Calculated properties

crystal & symmetry & theory & result \\
\hline
TiMnBi₂O₆ & R3, #146 & r2SCAN+U shifted to the HSE06 gap & long-wavelength index of refraction 2.40; high-frequency relative permittivity 5.76; real part of the complex refractive index at 589 nm 2.52; birefringence in the long-wavelength limit 0.101; Δn at 589 nm 0.129; Abbe value 15 \\
V₂ThCdO₈ & I4̄m2, #119 & r2SCAN shifted to the HSE06 gap & long-wavelength index of refraction 2.07; high-frequency relative permittivity 4.28; real part of the complex refractive index at 589 nm 2.13; birefringence in the long-wavelength limit 0.150; Δn at 589 nm 0.164; Abbe value 26 \\
MnCe₂BaS₅ & I4/mcm, #140 & r2SCAN shifted to the HSE06 gap & long-wavelength index of refraction 2.42; high-frequency relative permittivity 5.86; real part of the complex refractive index at 589 nm 2.59; birefringence in the long-wavelength limit 0.032; Δn at 589 nm 0.124; direct absorption edge (α = 1 μm⁻¹) 2.28 eV \\
Hg₂MgRb₃F₉ & P3̄m1, #164 & r2SCAN shifted to the HSE06 gap & long-wavelength index of refraction 1.56; high-frequency relative permittivity 2.43; real part of the complex refractive index at 589 nm 1.58; birefringence in the long-wavelength limit 0.001; Δn at 589 nm 0.000; Abbe value 43 \\
C₆H₃O₂NCl₂ & P1̄, #2 & r2SCAN+rVV10 shifted to the HSE06 gap & long-wavelength index of refraction 1.84; high-frequency relative permittivity 3.40; real part of the complex refractive index at 589 nm 1.91; birefringence in the long-wavelength limit 0.495; Δn at 589 nm 0.559; Abbe value 16 \\
spinel CoCr2O4 & Fd-3m & r2SCAN+U shifted to the HSE06 gap & long-wavelength index of refraction 2.14; high-frequency relative permittivity 4.57; real part of the complex refractive index at 589 nm 2.20; Abbe value 23; direct absorption edge (α = 1 μm⁻¹) 3.91 eV; calculated optical absorption onset relative to E_g 0.03 eV \\
ZrGeTe3Se & Cmc21 & r2SCAN+rVV10 shifted to the HSE06 gap & long-wavelength index of refraction 3.41; high-frequency relative permittivity 11.6; real part of the complex refractive index at 589 nm 3.99; birefringence in the long-wavelength limit 0.297; Δn at 589 nm 0.369; direct absorption edge (α = 1 μm⁻¹) 1.34 eV \\
MgNa₄F₆ & R3̄c, #167 & r2SCAN shifted to the HSE06 gap & long-wavelength index of refraction 1.33; high-frequency relative permittivity 1.78; real part of the complex refractive index at 589 nm 1.34; birefringence in the long-wavelength limit 0.002; Δn at 589 nm 0.002; Abbe value 110 \\